DFT results

* the aqueous cleavage of the Ge-Si bond of Ge(OSiH3)2(SiH3)-SiH3 (a cluster model of SiGe under its native oxide) by F⁻, 3 further explicit waters, etchant at 1 mol/L, associative path: r2SCAN-D4/SMD//B3LYP-D4 (remark: this method missed its lab check; B3LYP-D4 and ωB97M-V disagree, so the saddle may be misplaced; ωB97M-V's barriers for Ge and SiGe are far above those from measured etch rates) activation free energy at 25 °C (largest rise from the reactants or any earlier minimum) 132.1 kJ mol⁻¹, log10 k (Eyring, per bond, k in s⁻¹, 25 °C, 1 M etchant) -10.4
* Re substituting for Mo adjacent to V_Te in free-standing monolayer 2H-MoTe2: r2SCAN+rVV10 (remark: such values missed their lab check) (1+/0) level relative to the valence band maximum 0.20 eV, (1+/0) level's depth below the conduction band minimum 0.97 eV, Fermi-level position of the +1/0 charge-state transition, with the vacuum level as zero -4.87 eV, (0/1−) level relative to the valence band maximum 1.00 eV, (0/1−) level's depth below the conduction band minimum 0.18 eV, Fermi-level position of the 0/-1 charge-state transition, with the vacuum level as zero -4.08 eV
* α-Si3N4 (P31c), Gd on Si's site, on the 6c site with 4 N neighbours at a mean 1.74 Å, with the pure elements as reservoirs: rev-vdW-DF2 with HSE06 band edges (remark: not converged with the cell's size; the guest's 4f shell is frozen; not checked against measurements) formation energy (EF = Eg/2) 2.15 eV, ground-state defect charge for EF − EV = Eg/2 -1 e
* aqueous reaction of HF plus H3O⁺ with SiF3-OB(OH)2 (a cluster representing borosilicate glass) that breaks the Si-O bond, 1 M pre-complexed etchant, +3 explicit H2O, associative route: B3LYP-D4/C-PCM (remark: this method missed its lab check) Gibbs free energy rise ΔG (25 °C, between the two barrier-defining points of ωB97M-V) 38.6 kJ mol⁻¹
* adsorbed CH3 on the Al/Ni-terminated (110) surface of NiAl, 0.94 nm² surface supercell: optB88-vdW//rev-vdW-DF2 (remark: not checked against measurements; the surface itself rearranges; at best metastable in rev-vdW-DF2; a forced packing, past saturation) integral adsorption energy per adsorbate at 12.8 nm⁻² (negative if bound) -1.08 eV
* reaction Ru(C6H6)(chd)* + O* → Ru(cyclo[CH2CHCHCHCHCH])(C6H6)* + OH* on Ru(0001) precovered with 5.0 O per nm², 1.59 nm² cell, chd: 1,3-cyclohexadiene: rev-vdW-DF2 (remark: this method missed its lab check on clean surfaces' barriers; the clean surface's cell may differ in width) ΔETS relative to the clean surface (gas-phase reference for both) 0.36 eV
* monatomic hydrogen adsorbed on the Si-terminated (112) facet of tetragonal-phase MoSi2 after adsorption of 4.8 chlorine atoms per square nanometer, 1.24 nm² surface supercell: r2SCAN+rVV10//rev-vdW-DF2 (remark: the same calculation in rev-vdW-DF2 missed its lab check on clean surfaces) ΔE_form, H2(g) reference -0.32 eV, coverage-induced change in adsorption energy from the clean surface (positive if weaker) 0.31 eV
* low-density amorphous InGaZnO4 (5.24 g/cm³), O atom (bonded to 1 In and 2 Zn; 3.92 Å from the defect) at interstitial H (charge +1; as a hydroxyl; nearest metals In at 2.6 Å, In at 2.7 Å, In at 2.7 Å, Zn at 2.7 Å and Zn at 3.6 Å): DFT (r2SCAN) (remark: not checked against measurements; a learned potential made the glass; without the cell's charged background, about 0.2 eV higher per unit of positive charge; with the core hole its sign may differ) initial-state O 1s core-level binding energy shift relative to the O average in the defect-free film -0.51 eV, O 1s binding energy shift without final-state effects, relative to the same atom in the absence of the defect 0.23 eV